{"formula": "intermetallic MgAl5(010)", "sg": "C2/m", "case": "7.3 Å thick film", "xc": "r2SCAN", "WF [eV]": 3.94}
{"formula": "rock-salt BaS", "sg": "Fm-3m", "case": "neutral Li interstitial, 32-atom cell, Ba-rich", "xc": "PBEsol", "remark": "doubtful: it includes the strain energy of another functional's geometry", "formation energy [eV]": 0.47}
{"formula": "lithium tantalum niobium oxide (Li2TaNbO6)", "sg": "R-3", "case": "(11-20) surface, 10.3 Å thick film", "xc": "LDA", "remark": "doubtful: it includes the strain energy of another functional's geometry", "surface formation energy [J/m2]": 1.34}
{"formula": "Cd2SnO4", "sg": "Pbam", "case": "Cu substituting for Cd, 1 in 8", "xc": "r2SCAN", "total spin moment ms of the cell [Bohr magnetons]": 1, "maximum atom-resolved spin moment [Bohr magnetons]": 0.651}
{"formula": "L12 MnPt3", "sg": "Pm-3m", "expt.": "saturation moment per atom 1.03 μB (Cu3Au type, 77 K)", "xc": "PBEsol", "net spin moment [μB per atom]": 1.05}
{"formula": "In2GaSb2As(010)", "sg": "Cm", "case": "9.0 Å thick film", "xc": "MACE-MPA-0+D3(BJ) (machine-learned potential)", "surface formation energy [J/m2]": 0.60}
{"formula": "Heusler Ni2MnSn(110)", "case": "6.3 Å thick film", "xc": "r2SCAN", "density of states within about 0.2 eV of the Fermi energy [states/eV per atom]": 0.463, "spin polarization ratio near the Fermi energy [%]": -22.26, "maximum atom-resolved spin moment [Bohr magnetons]": 4.043}
{"formula": "CoAg", "sg": "P-6m2", "case": "(11-20) surface, 5.3 Å film", "xc": "PBEsol", "surface formation energy [J/m2]": 1.34}